Computed values

formula; space group; system; functional; mean isomer shift against InSb [mm/s]
CoNiSb₄; P2/m, monoclinic; 121Sb Mössbauer spectrum; r2SCAN meta-GGA; -0.53